{"formula": "CH₂C(O)CHCCHC/Ir(111)", "xc": "rev-vdW-DF2", "shortest interfacial C–Ir bond, adsorbate C to surface Ir [Å]": 1.98, "shortest interfacial O–Ir bond, adsorbate O to surface Ir [Å]": 2.07, "r_max(C–C), adsorbate-internal bonds [Å]": 1.48, "intra-adsorbate C–O bond length [Å]": 1.31}